| Compound | Space group | System | Method | Remark | Log10 of the vacancies per host atom needed to trap half of the Ar (100 °C) | Log10 of the vacancies per host atom needed to trap half of the Ar (400 °C) | Log10 of the vacancies per host atom needed to trap half of the Ar (800 °C) |
|---|---|---|---|---|---|---|---|
| Ti5Si3 | P63/mcm | Ar trapped at a vacancy of Si | r2SCAN+rVV10 on rescaled r2SCAN geometries | not checked against measurements | -12.4 | -7.5 | -5.3 |